At the PBEsol ΔSCF on r²SCAN geometries level, a complex of a vacancy on the Se sublattice and a Mo-on-W substitution (V_Se–Mo_W) in 2H-WSe2 [P63/mmc] (2H polytype, at the measured lattice, charge 0, atom: W with 5 Se at 2.49 to 2.53 Å and 1 Mo at 3.09 Å, 2.5 Å from the defect) (remark: such values missed their lab check, which had only other elements) shows a binding-energy shift of the W 4f photoemission peak from its position in the defect-free material of -0.02 eV.